Simulation summary

RPBE on r2SCAN geometries gives Ta diffusion by exchange with a vacancy in intermetallic RuAl (#221) (on Al's site, paired with a vacancy of Al, rich limits set by the pure elements or spontaneous vacancies, ignoring other compounds) (remark: the same calculation in r2SCAN missed its lab check; the vacancy wasn't relaxed in its final electronic state; diffusion in real samples may be far faster) an activation energy of diffusion with equilibrium vacancies, Ru-rich of 6.07 eV and an activation energy of diffusion with equilibrium vacancies, Al-rich of 7.34 eV.